Calculated properties

Mg<sub>8</sub>PdCu<sub>2</sub> in C2/m by DFT-r2SCAN → volume 18.5 Å³/atom
PuPt<sub>2</sub>Si<sub>2</sub> in P4/nmm by DFT-r2SCAN → volume 17.5 Å³/atom
C<sub>10</sub>H<sub>12</sub>N<sub>6</sub>O in C2/c by r2SCAN+rVV10 → volume 10.0 Å³/atom
Na<sub>2</sub>LiNpCl<sub>8</sub> in P2/m by r2SCAN+U → volume 27.3 Å³/atom
Zr<sub>2</sub>IrPd in P2<sub>1</sub>/m by DFT-r2SCAN → volume 18.7 Å³/atom
Au<sub>4</sub>In in C2/m by DFT-r2SCAN → volume 18.2 Å³/atom
La<sub>2</sub>Pd<sub>4</sub>ZnSi<sub>3</sub> in P-4m2 by DFT-r2SCAN → volume 18.6 Å³/atom
La<sub>2</sub>Zn<sub>2</sub>I in R-3m by r2SCAN+rVV10 → volume 28.3 Å³/atom